At the LAK level, BeHF in I212121 (remark: doubtful: it includes the strain energy of another functional's geometry) shows an energy of mixing from BeH2 and BeF2 in the I-42d structure of 44.42 meV/atom.